Simulation summary

| Compound | System | Method | Remark | Result |
|---|---|---|---|---|
| F-43m InP host with tin incorporated at 3.7% of the indium lattice positions (7.3×10²⁰ cm⁻³) | periodic dopant array, charge state q = 0, cell fixed to the undoped r2SCAN+rVV10 lattice, no SOC | HSE06 on r²SCAN geometries | this method missed its lab check | band-filling shift of the absorption edge for as many electrons in the rigid bands of the dopant-free host 1.114 eV; optical effective mass of the undoped host in the rigid-band approximation at the same electron concentration 0.273 m0; unscreened plasma energy of the undoped host in the rigid-band approximation at the same electron concentration 1.92 eV |
| GaN (P63mc) with Mg on 1.39% of the Ga sites (6.1×10²⁰ cm⁻³) | periodic array of neutral dopants, at the undoped r2SCAN lattice, no spin-orbit coupling | r2SCAN meta-GGA | the same calculation in HSE06 missed its lab check | rigid-band blue shift of the absorption edge of the undoped host at the same hole density 0.171 eV; rigid-band m*_opt of the dopant-free host at matched hole concentration 1.48 m0; unscreened intraband plasma energy ħω_p of the dopant-free host with the Fermi level rigidly shifted to the same hole density 0.755 eV |
| cubic In2O3 (Ia-3) doped with 1.9×10²¹ cm⁻³ H (4.17% of the O sites) | neutral dopants on a regular lattice, r2SCAN cell of the dopant-free crystal, SOC off | HSE06 on r²SCAN geometries | this method missed its lab check | band-filling shift of the absorption edge for as many electrons in the rigid bands of the dopant-free host 1.735 eV; optical effective mass of the undoped host in the rigid-band approximation at the same electron concentration 0.440 m0; unscreened plasma energy of the undoped host in the rigid-band approximation at the same electron concentration 2.45 eV |
| InP (F-43m) with S on 1.56% of the P sites (3.1×10²⁰ cm⁻³) | periodic array of neutral dopants, at the undoped r2SCAN+rVV10 lattice, no spin-orbit coupling | TASK on r²SCAN geometries | the same calculation in HSE06 missed its lab check; the sampled k-points may miss some valleys | shift of the absorption edge to higher energy in the dopant-free host with the same number of extra electrons in jellium 0.703 eV; electron optical effective mass (undoped host, same electron concentration, jellium background) 0.266 m0; unscreened plasma frequency of the undoped host with the same number of electrons in a jellium background 1.26 eV |
| F-43m InP host with cadmium incorporated at 3.12% of the indium lattice positions (6.1×10²⁰ cm⁻³) | periodic dopant array, charge state q = 0, cell fixed to the undoped r2SCAN+rVV10 lattice, no SOC | HSE06 on r²SCAN geometries | this method missed its lab check | upward shift of the absorption onset energy 0.297 eV; optical m* for p-type carriers 0.497 m0; unscreened plasma frequency 1.30 eV |
| GaN (P63mc) with Zn on 1.39% of the Ga sites (6.1×10²⁰ cm⁻³) | periodic array of neutral dopants, at the undoped r2SCAN lattice, no spin-orbit coupling | r2SCAN meta-GGA | the same calculation in HSE06 missed its lab check | upward shift of the absorption onset energy 0.082 eV |
| β-Ga2O3 (C2/m) with Zr on 1.67% of the Ga sites (6.3×10²⁰ cm⁻³) | periodic array of neutral dopants, site beside 6 O, at the undoped r2SCAN lattice, no spin-orbit coupling | r2SCAN meta-GGA | the same calculation in HSE06 missed its lab check | band-filling shift of the absorption edge for as many electrons in the rigid bands of the dopant-free host 0.845 eV; optical effective mass of the undoped host in the rigid-band approximation at the same electron concentration 0.390 m0; unscreened plasma energy of the undoped host in the rigid-band approximation at the same electron concentration 1.50 eV |
| InAs (space group F-43m) doped with Ge to 1.1×10²¹ cm⁻³ (6.25% substitution of In) | periodic dopant array, charge state q = 0, cell fixed to the undoped r2SCAN+rVV10 lattice, no SOC | LAK on r²SCAN geometries | the same calculation in HSE06 missed its lab check; the sampled k-points may miss some valleys | shift of the absorption edge to higher energy in the dopant-free host with the same number of extra electrons in jellium 1.411 eV; electron optical effective mass (undoped host, same electron concentration, jellium background) 0.270 m0; unscreened plasma frequency of the undoped host with the same number of electrons in a jellium background 2.38 eV |
| F-43m GaAs host with magnesium incorporated at 3.7% of the gallium lattice positions (8.1×10²⁰ cm⁻³) | neutral dopants on a regular lattice, r2SCAN cell of the dopant-free crystal, SOC off | HSE06 on r²SCAN geometries | this method missed its lab check | upward shift of the absorption onset energy 0.445 eV; optical m* for p-type carriers 0.425 m0; unscreened plasma frequency 1.63 eV |
| In2O3 (cubic, Ia-3) with a substitutional Sn content of 4.8×10²⁰/cm³ (1.56% of In lattice sites) | neutral dopant in a periodic supercell, site coordinated by 6 O, undoped r2SCAN lattice parameters, site symmetry -3, without SOC | LAK on r²SCAN geometries | the same calculation in HSE06 missed its lab check; another form is close in energy, and other methods may prefer it | band-filling shift of the absorption edge for as many electrons in the rigid bands of the dopant-free host 0.821 eV; optical effective mass of the undoped host in the rigid-band approximation at the same electron concentration 0.335 m0; unscreened plasma energy of the undoped host in the rigid-band approximation at the same electron concentration 1.40 eV |
| InAs (space group F-43m) doped with C to 1.1×10²¹ cm⁻³ (6.25% substitution of As) | periodic dopant array, charge state q = 0, cell fixed to the undoped r2SCAN+rVV10 lattice, no SOC | TASK on r²SCAN geometries | the same calculation in HSE06 missed its lab check | rigid-band blue shift of the absorption edge of the undoped host at the same hole density 0.574 eV; rigid-band m*_opt of the dopant-free host at matched hole concentration 0.484 m0; unscreened intraband plasma energy ħω_p of the dopant-free host with the Fermi level rigidly shifted to the same hole density 1.78 eV |
| bulk ZnO (P63mc) in which boron occupies 6.25% of the zinc positions (impurity density 2.6×10²¹ cm⁻³) | neutral dopants on a regular lattice, r2SCAN cell of the dopant-free crystal, SOC off | LAK on r²SCAN geometries | the same calculation in HSE06 missed its lab check | band-filling shift of the absorption edge for as many electrons in the rigid bands of the dopant-free host 1.965 eV; optical effective mass of the undoped host in the rigid-band approximation at the same electron concentration 0.579 m0; unscreened plasma energy of the undoped host in the rigid-band approximation at the same electron concentration 2.51 eV |
| F-43m GaAs host with selenium incorporated at 1.56% of the arsenic lattice positions (3.4×10²⁰ cm⁻³) | neutral dopants on a regular lattice, r2SCAN cell of the dopant-free crystal, SOC off | LAK on r²SCAN geometries | the same calculation in HSE06 missed its lab check; the sampled k-points may miss some valleys | shift of the absorption edge to higher energy in the dopant-free host with the same number of extra electrons in jellium 0.520 eV; electron optical effective mass (undoped host, same electron concentration, jellium background) 0.190 m0; unscreened plasma frequency of the undoped host with the same number of electrons in a jellium background 1.58 eV |
| Ge (Fd-3m) with Sb on 0.781% of the Ge sites (3.4×10²⁰ cm⁻³) | periodic array of neutral dopants, at the undoped r2SCAN lattice, no spin-orbit coupling, conduction band edge taken at L | TASK on r²SCAN geometries | the same calculation in HSE06 missed its lab check; the sampled k-points may miss some valleys | shift of the absorption edge to higher energy in the dopant-free host with the same number of extra electrons in jellium 0.370 eV; electron optical effective mass (undoped host, same electron concentration, jellium background) 0.149 m0; unscreened plasma frequency of the undoped host with the same number of electrons in a jellium background 1.78 eV |
| bulk GaN (P63mc) in which tin occupies 6.25% of the gallium positions (impurity density 2.7×10²¹ cm⁻³) | neutral dopants on a regular lattice, r2SCAN cell of the dopant-free crystal, SOC off | LAK on r²SCAN geometries | the same calculation in HSE06 missed its lab check | band-filling shift of the absorption edge for as many electrons in the rigid bands of the dopant-free host 2.174 eV; optical effective mass of the undoped host in the rigid-band approximation at the same electron concentration 0.626 m0; unscreened plasma energy of the undoped host in the rigid-band approximation at the same electron concentration 2.46 eV |
| 2H-MoTe2 (P63/mmc) substitutionally doped with arsenic to 5.4×10²⁰ cm⁻³ (2.08% of the tellurium sites) | layered bulk, periodic dopants (q = 0), undoped r2SCAN+rVV10 cell, w/o SOC | TASK on r²SCAN+rVV10 geometries | the same calculation in HSE06 missed its lab check; the sampled k-points may miss some valleys | optical bandgap increase of the undoped host with as many holes in a homogeneous neutralizing background 0.103 eV; hole optical mass in the jellium-doped pure host at equal carrier density 1.13 m0; bare plasma frequency ωp of the pristine host at equal hole density in a uniform neutralising background 0.812 eV |